compound	space group	case	functional	remark	highest zone-center phonon frequency [cm-1]
Pd2 Sn1 Zr1	#225	-	PBEsol	without LO-TO splitting	162
Se4 Ta1 Te4 W3	#25	-	r2SCAN+rVV10	without LO-TO splitting	271
C6 Ge1 Si3	#8	-	HSE06	without LO-TO splitting	1096
Li2 Mg1 N2 Zn1	#160	sheared by +4.5% between the [11-20] and [1-100] axes	PBEsol	without LO-TO splitting	554
Cd3 Hg2 Mg1 Se6	#156	-	PBEsol	without LO-TO splitting	287
Al1 Au1	#62	-	vdW-DF	without LO-TO splitting	297
ZrMoS4	Pmmn	-	rVV10	without LO-TO splitting	369
K2 O4 Rb1 Re1	#82	under biaxial strain of +1.6% in the (001) plane	r2SCAN	without LO-TO splitting	854
Al1 In1 Mg3 S6	#160	-	rVV10	without LO-TO splitting	420
Li3Tl	Fm-3m	at 3 GPa	BEEF-vdW	doubtful: the result may have an error that comes from the set-up or the analysis; without LO-TO splitting	443
Cs1 F6 Ga1 Sn1	#1	uniaxial strain ∥ [001]: -3.6%, transverse dimensions constant	r2SCAN	doubtful; without LO-TO splitting	573
Ag4 Ba3 Se6 Sr1	#8	under biaxial strain of -0.5% in the (100) plane	r2SCAN	without LO-TO splitting	174